Calculated properties

Crystal & Symmetry & Case & Functional & Remark & Result \\
\hline
Cu$_{2}$Ti$_{3}$ & I4/mmm & - & HSE06 & - & bulk modulus B$_{0}$ 132 GPa \\
Ge$_{3}$Si$_{6}$C & Cm & uniaxial strain ε = -1.5% along [001] & BEEF-vdW & - & computed band gap 0.15 eV \\
NiInCu2 & I-4m2 & - & r²SCAN & - & computed band gap 0.00 eV \\
Ru$_{2}$TaZr & Fm$\bar{3}$m & - & MACE-MPA-0 (machine-learned potential) & without LO-TO splitting & highest optical phonon frequency at Γ 202 cm⁻¹ \\
Sn$_{2}$AuNi$_{2}$ & P3m1 & at 6 GPa & PBEsol & - & atomic volume 16.0 Å³ per atom \\
CuSnGe & F$\bar{4}$3m & - & SOGGA & without LO-TO splitting & highest optical phonon frequency at Γ 159 cm⁻¹ \\
CsK2Rb2F5 & C2/m & -2% uniaxial strain along [001] & r2SCAN+D3(BJ)-ATM & - & atomic volume 21.4 Å³ per atom \\
Al$_{2}$GaB$_{2}$N$_{5}$ & R3m & - & vdW-DF2 & doubtful: it includes the strain energy of another functional's geometry & formation energy per atom -1.03 eV per atom \\
In2AlGa3P4Sb2 & Cm & - & HSE06 & - & computed band gap 0.00 eV \\
Pt$_{2}$SrB$_{2}$C & I4/mmm & - & HSE06 & doubtful: it includes the strain energy of another functional's geometry & formation energy per atom -0.54 eV per atom \\
CdZnGe$_{2}$Bi$_{4}$ & I$\bar{4}$ & - & r²SCAN & - & lowest ω$_{opt}$(Γ) (< 0 if imaginary) 23.25 cm⁻¹ \\
WPbO$_{4}$ & Cmcm & - & PBEsol & - & hole effective mass (harmonic mean over directions) 0.882 m_0 \\
Sc$_{2}$CuPd & Fm$\bar{3}$m & - & LDA & - & formation energy per atom -0.60 eV per atom \\
Sn$_{2}$NiLaGe & I4mm & - & PBEsol & - & lowest ω$_{opt}$(Γ) (< 0 if imaginary) 83.73 cm⁻¹; phonon-limited basal-plane resistivity at 300 K 15.23 micro-ohm cm; phonon-limited electrical resistivity ρ$_{c}$ at 300 K 51.53 micro-ohm cm; EPC constant λ 0.259; electron MFP at 300 K 11.58 nm \\
PtFe$_{3}$B$_{2}$ & Fmm2 & - & PBEsol & - & computed band gap 0.00 eV \\
SnNi$_{10}$Si & C2/m & - & AM05 & - & net spin moment 0.13 μB per atom \\